DFT results

[HSE06] DyYO2(CN2) (space group P3m1) (remark: 4f levels left out): theoretical minimum direct band gap = 5.19 eV
[r2SCAN] ScPd8Bi2 intermetallic (space group Immm): average QTAIM atomic volume of Sc = 9.8 Å^3, average QTAIM atomic volume of Pd = 17.8 Å^3, average QTAIM atomic volume of Bi = 21.0 Å^3